Simulation summary

When the reaction Ru(Me-amd)2(CO)2* + H* → Ru(Me-amd)(CO)2* + HMe-amd* on Ru(0001) precovered with 10.1 H per nm² (1.59 nm² cell, HMe-amd: N,N'-dimethylacetamidine, Me-amd: N,N'-dimethylacetamidinate) is calculated with rev-vdW-DF2 (remark: this method missed its lab check on clean surfaces' barriers; the search may have missed a lower arrangement of the layer; the barrier may be too low, as DFT didn't follow the whole path; DFT didn't follow the whole path), the activation barrier from reactants adsorbed at infinite separation is 0.86 eV. We ran PW6B95-D3(BJ)//ωB97X-D3(BJ) on the reactant complex of the gas-phase reaction Al(CH3CH(CH3)O)(CH3)2 + Si(NH2)(OSiH3)3 → Al(CH3)2(NH2) + Si(OSiH3)3(OCH(CH3)2) (singlet; second reactant: a molecular model of an amino group on oxide; surface modeled: silicon oxynitride) (remark: not checked against measurements) and found that its ΔH_298 with respect to the isolated reactants is -118.8 kJ mol⁻¹. We ran r²SCAN+rVV10 on a surface Ru atom (bonded to 6 Al and 4 Ru, and to I of the adsorbate; 0.1 Å above the adsorbate-free surface's top heavy atom; one of 6 alike) beside intact adsorbed HfI4 on bare RuAl(110) (coverage 1.00 per nm²) (remark: partly dissociated, with a bond stretched by over 18%) and found that its shortest Ru–Al bond length is 2.51 angstrom, its longest Ru–Al bond is 2.64 angstrom, its minimum Ru–Ru bond length is 2.76 angstrom, its maximum bond distance r_max(Ru–Ru) is 3.20 angstrom and its distance from surface Ru to the bonded I atom of the adsorbate is 2.92 angstrom. When Mo(CO)6 adsorbed on a full inhibitor layer of aniline (bound by aniline → C6H6N* + ½ H2; 2.6 per nm²) on Mo (110), bare (1.54 nm² of surface per supercell) is calculated with r²SCAN+rVV10 (remark: not checked against measurements), the molecular adsorption energy (negative if bound) is -0.53 eV. We ran ωB97X-D3(BJ) on the reactant complex of the gas-phase protolysis MoH2Cp2 + HCOOH → MoH2(HCOO)Cp + CpH (total electron spin 0) and found that its entropy change from the isolated reactants at 298 K and 1 bar is -151.0 J/(mol K) and its net charge of the first reactant fragment from Hirshfeld population analysis is 0.08 e. When Zr at the Y position (Zr(Y)) in cubic O3Y2 (site 8a, first coordination shell 6 × O, average site–O distance 2.28 Å) is calculated with r²SCAN, the zirconium Bader net charge at a total defect charge of +1 is 2.66 e. When P on Si's site next to a vacancy of Si in 4H-SiC (P63mc) (in the lowest form on its migration path) is calculated with GGA-PBEsol (remark: a rival form or path lies close; the supercell may bias an open shell's anisotropy; not checked against measurements), the minimum eigenvalue of the elastic dipole tensor P(q = -2), electron chemical potential at the VBM (positive for a defect that expands the host) is -6.2 eV, the intermediate principal value of the elastic dipole tensor (positive = expansive) for charge state -2, Fermi level at the VBM is 1.8 eV and the highest elastic dipole principal value for the defect with charge -2, Fermi level at the top of the valence band (expansion positive) is 7.0 eV. When HfI2_ad + H_ad → HfI_ad + HI_ad on HfSi(210) (Si-terminated, b < c < a) is calculated with harmonic transition-state theory on r²SCAN+rVV10//rev-vdW-DF2 (remark: the same calculation in rev-vdW-DF2 missed its lab check on barriers; the saddle is only one stage's, and another may be higher; DFT didn't follow the whole path), the log10 of the forward rate constant in site⁻¹ s⁻¹ at 200 °C and unit coverages is -18.4, the log10 of the forward rate constant in site⁻¹ s⁻¹ at 300 °C and unit coverages is -12.9, the log10 of the forward rate constant in site⁻¹ s⁻¹ at 400 °C and unit coverages is -9.0 and the log10 of the reverse rate coefficient in s⁻¹ per surface site at 300 °C, for unit coverages of the reacting species is 8.8. When a Zn atom (bonded to 4 O; 2.41 Å from the defect) at an O vacancy (charge +2; the missing O was bonded to 1 In, 1 Ga and 1 Zn; nearest metals Zn at 2.4 Å, Ga at 2.7 Å, In at 2.8 Å, Zn at 3.2 Å and Zn at 3.3 Å) in amorphous indium gallium zinc oxide with an atomic ratio of In:Ga:Zn = 5:1:6 is calculated with r²SCAN (remark: such values missed their lab check; a learned potential made the glass), the ⁶⁷Zn quadrupolar coupling constant C_Q is -24.1 MHz and the EFG asymmetry parameter η is 0.86. We ran scalar-relativistic r²SCAN on a single gas-phase pair of neutral Br and W atoms (most stable electronic state found within the spin-unrestricted approach) and found that its net number of unpaired electrons at 1.4 Å is 1, its net number of unpaired electrons at 1.5 Å is 1, its net number of unpaired electrons at 1.6 Å is 3, its net number of unpaired electrons at 1.8 Å is 5, its net number of unpaired electrons at 2 Å is 5 and its net number of unpaired electrons at 2.2 Å is 5. When B2 MgAg (Pm-3m) is calculated with RPBE (remark: not checked against measurements), the λ is 0.244, the transport electron-phonon coupling constant λ_tr is 0.240 and the ω_ln (log-averaged phonon frequency) is 12.1 meV. When the aqueous cleavage of the Hf-O bond of Hf(OH)3-OZr(OH)3 (a cluster model of doped or mixed HfO2) by F⁻ (3 added explicit waters, c(etchant) = 1 mol/L, via initial addition of the new group to the metal) is calculated with ωB97M-V/C-PCM//B3LYP-D4 (remark: this method missed its lab check; the change with temperature is unreliable; the metal has fewer neighbors than in many solids, so may react far more easily than its film; the metal may hold too few waters; ωB97M-V's barriers on metals are below measured ones; forms with a further bridge, which can be much lower, were left out), the base-10 logarithm of the per-bond Eyring rate in s⁻¹ at 80 °C and an etchant concentration of 1 mol L⁻¹ is 1.9. We ran GGA-PBEsol on Ga-doped wurtzite AlN with Ga on 16.7% of cation sites (zero stress, single Al40Ga8N48 SQS, monodomain state) (remark: not checked against measurements) and found that its e33 piezoelectric coefficient is 1.39 C m⁻², its e31 piezoelectric coefficient is -0.60 C m⁻², its e15 piezoelectric coefficient is -0.35 C m⁻² and its effective thin-film piezoelectric coefficient e31,f is -0.99 C m⁻². We ran rev-vdW-DF2 on IrCp(CO)2 adsorbed on Si-terminated IrSi(011) (axes b < a < c) and found that its longest C–O bond in the adsorbed species is 1.19 angstrom. When an O atom (bonded to 3 Al at 1.78 to 1.89 Å; 2.9 Å from the defect's centre; 5.3 Å into the amorphous Al2O3 from the interface) at an O vacancy with added Cl (charge +1; 5.2 Å into the amorphous Al2O3 from the interface) in a stack of amorphous Al2O3 on amorphous InGaZnO4 is calculated with PBEsol ΔSCF on HSE06 geometries (remark: atoms' shifts narrowly missed their lab check; one small model of the interface), the ΔE_B(O 1s) relative to the same atom in the defect-free system is 0.66 eV, the O 1s initial-state shift referenced to the same atom without the defect is 0.79 eV and the final-state (screening) contribution to the O 1s binding energy shift relative to the same atom in the defect-free structure is -0.13 eV. When Ge–O bond cleavage in GeF3-OSiH3 (a cluster model of SiGe oxide) by aqueous HF2⁻ (associative pathway, 3 additional explicit waters, etchant concentration 1 mol/L) is calculated with ωB97M-V/C-PCM//B3LYP-D4 (remark: this method missed its lab check), the activation free energy at 25 °C (largest rise from the reactants or any earlier minimum) is 45.4 kJ mol⁻¹ and the base-10 logarithm of the per-bond Eyring rate in s⁻¹ at 25 °C and an etchant concentration of 1 mol L⁻¹ is 4.8. We ran GGA-PBEsol on perovskite BaTiO3 with 1 Ca for Ti and 1 O vacancy in 8 formula units (lowest arrangement found, stress-free, space group P1) (remark: not checked against measurements; a lower form of the perovskite cell exists; functionals give different space groups) and found that its lowest non-acoustic phonon frequency at the gamma point (39-atom cell, LO-TO splitting omitted) is 44 cm^-1 and its Gamma-point frequency of the top optical branch (39-atom cell, nonanalytic term omitted) is 827 cm^-1. When Ag migration along the Σ5 (310)[001] symmetric tilt grain boundary in fcc Au is calculated with r²SCAN (remark: this method missed its lab check), the segregation energy relative to the most stable site in bulk Au (negative = favourable) is -0.03 eV. We ran optB88-vdW on rev-vdW-DF2 geometries on an ordered monolayer of the alkene C13H26 (Si-H* + R-CH=CH2 → Si-CH2CH2R*, R = undecyl) on Si(111), with one H on each top Si atom (5.21 molecules per nm², 2 per cell) (remark: this kind of calculation missed its lab check; such changes were mostly too negative) and found that its ΔWF upon coating (vacuum-level offset, band bending not included) is -0.82 eV. We ran optB88-vdW//r²SCAN+rVV10 on the reaction [C3H4F3S]* + MoO2Cl2 → Cl* + [C3H4F3S]MoO2Cl at a full inhibitor layer of CF3C2H4SH (bound by CF3C2H4SH + OH* → C3H4SF3* + H2O; 2.7 per nm²), less one molecule per cell, on amorphous Al2O3 with 7.2 OH per nm² (1.11 nm² cell) (remark: not checked against measurements; one patch of a glass that a learned potential made; other bonds change too; the slab has a lower form) and found that its ΔE_rxn (separated reactants → separated products) is 0.04 eV. We ran DFT-LDA on anatase TiO2 co-doped with 1 Be and 1 W on Ti sites per 8 formula units (relaxed to zero stress, lowest-energy configuration sampled, SG P1, axes as in ideal anatase, a ≤ b) (remark: not checked against measurements; the cell is polar, so this may be a frozen ferroelectric's response; includes local shifts around the defects) and found that its formal-charge ionic polarization is 11.9 μC/cm2. We ran r²SCAN+rVV10 on bis(ethylcyclopentadienyl)ruthenium adsorbed on a full inhibitor layer of butanoic acid (bound by nPrCOOH + OH* → C4H7O2* + H2O; 3.4 per nm²) on amorphous SiO2 film surface with an areal OH density of 4.1/nm² (1.45 nm² of surface per supercell) (remark: one patch of a glass that a learned potential made; the slab has a lower form) and found that its minimum interatomic distance between H of the adsorbed molecule and O of the substrate surface is 2.49 angstrom, its vertical distance of the precursor's Ru above the undisturbed layer's highest heavy atom is -0.2 angstrom and its Bader charge of the adsorbate is 0.02 e. When the aqueous conversion of [Ni(OH)2(H2O)4]⁺ (octahedral, doublet) to [NiO(H2O)5]⁺ (octahedral, quartet) (mass-balanced with liquid-phase water) is calculated with LC-ωPBE-D3(BJ)/SMD//B3LYP-D4 with no outer waters (remark: not checked against measurements), the standard ΔG at 25 °C is -3.1 kJ mol⁻¹. We ran LC-ωPBE-D3(BJ)/SMD//B3LYP-D4 with no outer waters on the anation of [Fe(H2O)6]³⁺ by C6H4N3⁻ in aqueous medium to yield [Fe(C6H5N3)(OH)(H2O)4]²⁺ and H2O (ligand, in any protonation state: benzotriazole) (remark: the same calculation in ωB97M-V/SMD missed its lab check; the method's mean absolute error on like measurements is 8.8 log units) and found that its base-10 logarithm of the binding constant K at 25 °C is 22.4.